DFT results

| Compound | System | Functional | Remark | Isotropic part of the ¹¹⁵In hyperfine tensor [MHz] | A<sub>min</sub>(¹¹⁵In) (hyperfine principal value of smallest magnitude) [MHz] | Principal hyperfine parameter A<sub>ii</sub> of ¹¹⁵In (second largest in magnitude) [MHz] | Principal value of A(¹¹⁵In) with the largest magnitude [MHz] |
|---|---|---|---|---|---|---|---|
| amorphous InGaZnO4 | In atom (neighbours O at 2.11, 2.15, 2.18, 2.26, 2.27 and 2.51 Å; nearest metal In at 3.16 Å; 5.72 Å from the defect) at an O vacancy holding one H (charge 0; as H on metal; the missing O was bonded to 1 Ga and 2 Zn; nearest metals Zn at 1.8 Å, Ga at 1.9 Å, Zn at 2.0 Å, Zn at 2.7 Å and Zn at 3.3 Å) | r2SCAN meta-GGA | not checked against measurements; a learned potential made the glass; it may ionize in a larger cell; this method's Ga and In couplings were 30 to 70% too small in two measured radicals; the isotropic part lacks core polarization; this form is never the stable one in HSE06 | 34.4 | 34.2 | 34.3 | 34.7 |